DFT results

r²SCAN+rVV10 gives the added Ni atom (originally bonded to 4 Cl) carrying 1 NMe2 (the surface has 1 Cl fewer) on NiCl2(10-14) slab with one more NiCl2 unit (1.44 nm² surface cell) a Bader net atomic charge (NAC) of Ni of 1.04 e, a Q_Bader(ligands, total) of -0.36 e, an outward displacement of the Ni atom of 0.26 Å, a d_min(Ni–surface) of 2.17 Å and a residual coordination number of the Ni atom to the surface of 3.